LDA run on Ni₃MnSe₄ (P4̄3m) finished: density of states within about 0.4 eV of the Fermi energy = 0.674 states/eV per atom
LDA run on Na₂BSO₄F₃ (P1̄), Mg substituting for Na (Mg_Na) (next to 3 F and 3 O), substitution level 1/8 (remark: doubtful: it includes the strain energy of another functional's geometry) finished: ΔE_sub = 2.77 eV
PBEsol run on Mg2CdZn2S5 (I-4m2) finished: bulk modulus B_0 = 66 GPa
r2SCAN+rVV10 run on Mn₂CaNAs (Cmcm), neutral Ca monovacancy (V_Ca), periodic cell with 30 atoms (remark: doubtful: the moment doesn't fit the electron count, so bands are partly filled on this k-mesh) finished: total spin magnetic moment of the cell = 0.760 μB, maximum local spin moment = 3.285 μB
SG4 run on BaAg4Zn4 (I4/m), (001) surface, 9.1 Å film (remark: doubtful) finished: density of states within about 0.2 eV of the Fermi energy = 0.420 states/eV per atom
SCAN+rVV10 run on ScSe2 (P-1), sheet, 2 layers finished: m_h* (harmonic average over directions) = 1.221 m_0
HSE06 run on Bi₄ZnRh (P4/mmm) finished: bulk modulus B_0 = 70 GPa
optB88-vdW run on LaMg₄Ba₃ (P4/mmm) finished: density of states within about 0.2 eV of the Fermi energy = 0.832 states/eV per atom
HSE06 run on Al₂GaB₂P₃N₂ (Imm2) finished: calculated electronic band gap = 0.00 eV
HSE06 run on NiAl4 (I4/mmm), (110) surface, 3.9 Å film finished: calculated electronic band gap = 0.00 eV
LDA run on In4Ga4P3As5 (Pm), Bi substituting for As (site 3 of 5), 1 in 10 (remark: doubtful: it includes the strain energy of another functional's geometry) finished: ΔE_sub = 0.99 eV
r2SCAN+rVV10 run on monoclinic TaBiBa₂O₆, Li substituting for Bi (Li_Bi), substitution level 1/4 finished: ΔE_sub = -0.35 eV